First-principles data

We ran LDA on a two-dimensional (2D) nanosheet of monoclinic SnPdSe3 (P2_1/m, no. 11) (2L) (remark: doubtful: the k-mesh, or the interpolation on it, may be too coarse) and found that its mean density of states in a window of roughly ±0.2 eV centred on EF is 0.377 states/eV per atom. When tetragonal MnGe2(100) surface (I4/mcm, no. 140) (11.7 Å thick film) is calculated with LDA, the mean density of states in a window of roughly ±0.2 eV centred on EF is 0.738 states/eV per atom, the spin polarisation in the vicinity of the Fermi level is -8.59 % and the largest atomic spin magnetic moment is 2.908 Bohr magnetons. When orthorhombic YGe3 (Cmcm, no. 63) is calculated with vdW-DF3-opt1, the mean density of states in a window of roughly ±0.2 eV centred on EF is 0.312 states/eV per atom. We ran HSE06 on trigonal Hf3C2N (P-3m1, no. 164) and found that its mean density of states in a window of roughly ±0.2 eV centred on EF is 0.128 states/eV per atom. We ran r²SCAN on monoclinic Ni2CoRu3 (Cm, no. 8) and found that its mean density of states in a window of roughly ±0.2 eV centred on EF is 1.004 states/eV per atom. When rhombohedral BiSc2Te (R-3m, no. 166) is calculated with HSE06, the mean density of states in a window of roughly ±0.2 eV centred on EF is 0.438 states/eV per atom and the average band velocity magnitude at EF is 5.960 10⁵ m/s. When rhombohedral Ag2AuSr(11-20) surface (R3m, no. 160) (4.7 Å thick film) is calculated with MS0, the mean density of states in a window of roughly ±0.2 eV centred on EF is 0.353 states/eV per atom. We ran vdW-DF2 on the (001) surface of Zr6N2O (Pnnm) (19.5 Å film) and found that its mean density of states in a window of roughly ±0.2 eV centred on EF is 0.720 states/eV per atom.